Computed values

We ran DFT-PBEsol on Au2ZnSiS3Te in Cm (in the unit cell of Au2CdSiS3Te) (remark: doubtful: the gap is so narrow that the bands may be inverted) and found that its me* is 0.33 m_e.

When C2HCl5 in Pnma (external pressure of 1.5 GPa) is calculated with rVV10, the volume is 18.9 Å³ per atom.

When NaZnI3 in C2/m is calculated with r2SCAN+rVV10, the median energy of optical transitions is 6.811 eV.

We ran r2SCAN+SOC on Nb4MoGe3 in I4/mcm and found that its DOS within ~0.4 eV of EF is 0.554 states/eV per atom.

We ran DFT-PBEsol on In5GaSb3As3 in Cm and found that its formation enthalpy is -0.11 eV atom⁻¹.

When V2AlN in P6_3/mmc (in the unit cell of Ti2AlN) is calculated with HSEsol, the calculated energy band gap is 0.00 eV.

When CoNiIn2 in P3m1 is calculated with rSCAN (remark: doubtful: it relaxed to a cell whose proportions differ from the given one's by over 8%), the magnetic moment is 0.56 μB/atom.

We ran HSEsol on Zn2TiO4 in P4122 and found that its calculated energy band gap is 4.13 eV. In the lab, Zn2TiO4 (cubic inverse spinel, Fd-3m) shows an optical gap of 3.44 eV (direct Tauc plot, phase assigned within multiphase powder, diffuse reflectance Tauc plot).

We ran r2SCAN+rVV10 on Co6Sn5Al in Cmmm (ferromagnetic order) (remark: doubtful: it includes the strain energy of another functional's geometry) and found that its formation enthalpy is 0.10 eV atom⁻¹.

When Sr2CdGeN in P2_1/m ((001) in-plane biaxial strain of -3%) is calculated with DFT-PBEsol, the volume is 23.4 Å³ per atom.

When AlB2N3 in Cm (external pressure of 3 GPa) is calculated with GLLB-SC (remark: doubtful), the harmonic mean of the directional hole effective masses is 1.185 m_e.

When Y5Cu4Al in P4/mmm is calculated with PET-OMat-S (machine-learned potential), the elastic stiffness constant C44 is 38.96 GPa, the isotropic Poisson ratio (VRH) is 0.294, the longitudinal wave velocity of the polycrystalline aggregate is 4.423 km s⁻¹, the transverse elastic wave velocity in the polycrystal is 2.389 km s⁻¹ and the Debye temperature derived from elastic moduli is 285.7 K.